Computed values

We ran DFT-PBE on La₂ZrO₅ (space group #11) and found that its density is 5.61 g/cm³, its energy above competing phases is 15 meV/atom and its cohesive energy is 7.24 eV/atom.
We ran r2SCAN+rVV10 on rubidium tetrachloromanganate(II) (Rb₂MnCl₄) (space group #139) and found that its density is 3.04 g/cm³, its energy above competing phases is -2 meV/atom and its cohesive energy is 3.56 eV/atom. Experimentally, Rb2MnCl4 (I4/mmm) has a density of 2.96 g/cm³ (K2NiF4 type, pycnometry).
We ran DFT-r2SCAN on KCoO₂ (space group #92) and found that its density is 3.55 g/cm³, its energy above competing phases is 32 meV/atom and its cohesive energy is 4.26 eV/atom. When KCoO2 (tetragonal, P4/nmm) is measured, the density is 3.65 g/cm³ (powder, directly measured, not X-ray density).
We ran DFT-r2SCAN on cubic perovskite KPaO₃ and found that its density is 6.39 g/cm³, its energy above competing phases is -63 meV/atom and its cohesive energy is 6.52 eV/atom.
When Ba₃(ClO₄)₂Cl₄ (space group #44) is calculated with DFT-r2SCAN, the density is 3.64 g/cm³, the energy above competing phases is 42 meV/atom and the cohesive energy is 3.69 eV/atom.
When rock salt lanthanum antimonide (space group #225) is calculated with DFT-r2SCAN, the density is 6.12 g/cm³, the energy above competing phases is -293 meV/atom, the cohesive energy is 4.77 eV/atom and the states at Fermi level is 0.057 per eV per atom. In experiments on it, the cohesive energy is 913 kJ/mol (heats of formation).
When LiV₃S₆ (space group #2) is calculated with DFT-r2SCAN, the density is 3.26 g/cm³, the energy above competing phases is 23 meV/atom, the cohesive energy is 4.49 eV/atom and the states at Fermi level is 0.32 per eV per atom.
When Sc₃Pt₅ (space group #65) is calculated with DFT-PBE, the density is 13.53 g/cm³, the cohesive energy is 6.14 eV/atom and the states at Fermi level is 0.49 per eV per atom.
When α-vanadium pentoxide is calculated with DFT-r2SCAN, the density is 3.39 g/cm³ and the cohesive energy is 5.83 eV/atom. Measurements on it find a density of 3.357 g/cm³ and a cohesive energy of 5.6292 eV per atom (0 K).
We ran DFT-PBEsol on CaCu5-type lanthanum pentanickel (space group #191) and found that its density is 8.75 g/cm³ and its states at Fermi level is 0.92 per eV per atom. Experiment gives it a density of 8.3 g/cm³.
When NaBeP (space group #62) is calculated with DFT-r2SCAN, the density is 2.37 g/cm³, the energy above competing phases is 133 meV/atom and the cohesive energy is 3.21 eV/atom.
We ran r2SCAN+rVV10 on Rb₂MgNiCl₆ (space group #164) and found that its density is 3.21 g/cm³, its energy above competing phases is 10 meV/atom and its cohesive energy is 3.59 eV/atom.
When Sb2Te3 (space group Cmcm) is calculated with r2SCAN+D4, the density is 6.84 g/cm³, the energy above competing phases is 170 meV/atom and the states at Fermi level is 0.52 per eV per atom. Experimentally, Sb2Te3 (tetradymite, R-3m) has a density of 6.44 g/cm³.
When Lu₂MnPt₂ (space group #71) is calculated with DFT-r2SCAN, the density is 13.26 g/cm³, the energy above competing phases is 41 meV/atom, the cohesive energy is 5.71 eV/atom and the states at Fermi level is 0.51 per eV per atom.
We ran DFT-r2SCAN on TlCr₃Se₅ (space group #12) and found that its density is 6.22 g/cm³, its energy above competing phases is -5 meV/atom and its cohesive energy is 3.61 eV/atom.
When CsHgFeF₆ (space group #216) is calculated with r2SCAN+U, the density is 5.34 g/cm³.
When W₂O₃Cl₄ (space group #12) is calculated with r2SCAN+rVV10, the density is 5.16 g/cm³, the energy above competing phases is 25 meV/atom, the cohesive energy is 5.06 eV/atom and the states at Fermi level is 0.21 per eV per atom.
When TiMnCo₃SnSb (space group #160) is calculated with DFT-r2SCAN, the density is 8.31 g/cm³, the cohesive energy is 4.24 eV/atom and the states at Fermi level is 0.239 per eV per atom.
We ran DFT-PBE on MgTiOsSi (space group #216) and found that its density is 8.31 g/cm³, its energy above competing phases is 212 meV/atom and its cohesive energy is 5.31 eV/atom.
We ran DFT-r2SCAN on LiTlMgTe2 (space group Pmm2) and found that its density is 5.32 g/cm³ and its cohesive energy is 2.84 eV/atom.
When Au₂SnF₈ (space group #2) is calculated with r2SCAN+rVV10, the density is 7.05 g/cm³, the energy above competing phases is 23 meV/atom and the cohesive energy is 3.41 eV/atom.
When LaAcPt₂Ge₆ (space group #99) is calculated with DFT-r2SCAN, the density is 9.56 g/cm³, the energy above competing phases is 7 meV/atom, the cohesive energy is 5.00 eV/atom and the states at Fermi level is 0.24 per eV per atom.
When Rb₂KNaS₄ (space group #5) is calculated with r2SCAN+rVV10, the density is 2.51 g/cm³, the energy above competing phases is 68 meV/atom and the cohesive energy is 3.04 eV/atom.
When NaLiMoO4 (space group Imma) is calculated with DFT-r2SCAN, the density is 3.74 g/cm³ and the cohesive energy is 5.05 eV/atom.
We ran r2SCAN+U on ahrensite (iron orthosilicate) and found that its density is 4.81 g/cm³. When it is measured, the density is 4.85 g/cm³ (spinel).
We ran r2SCAN+rVV10 on PBrCl₈ (space group #8) and found that its density is 2.38 g/cm³, its energy above competing phases is 73 meV/atom and its cohesive energy is 2.06 eV/atom.
When zircon thorium germanate is calculated with r2SCAN+rVV10, the density is 7.14 g/cm³, the energy above competing phases is 19 meV/atom and the cohesive energy is 6.69 eV/atom. Experiment gives ThGeO4 (I41/amd) a density of 7.16 g/cm³ (zircon (β), X-ray density).
We ran r2SCAN+rVV10 on ScCrBr₆ (space group #163) and found that its density is 4.21 g/cm³, its energy above competing phases is 12 meV/atom and its cohesive energy is 3.61 eV/atom.
When LiLa₂ScS₅ (space group #36) is calculated with DFT-PBE, the density is 4.20 g/cm³ and the cohesive energy is 5.26 eV/atom.
When ruthenium diboride (RuB₂) (space group #62) is calculated with r2SCAN+rVV10, the density is 7.81 g/cm³, the energy above competing phases is 110 meV/atom and the cohesive energy is 6.63 eV/atom. In the lab, RuB2 (Pmmn) shows a density of 7.567 g/cm³ (X-ray).
We ran DFT-r2SCAN on alpha-molybdenum trioxide and found that its density is 4.60 g/cm³, its energy above competing phases is 28 meV/atom and its cohesive energy is 5.58 eV/atom. Experimentally, it has a density of 4.696 g/cm³ (299 K) and a cohesive energy of 5.5367 eV per atom (rhombic, 0 K).
We ran r2SCAN+U on Fe4CrO8 (space group R3m) and found that its density is 4.71 g/cm³ and its energy above competing phases is 134 meV/atom.